YbAgO2 [R-3m], neutral H interstitial, supercell of 28 atoms
functional: rMS-RPBEl
D(E) averaged from about 0.4 eV below to about 0.4 eV above EF: 0.146 states/eV per atom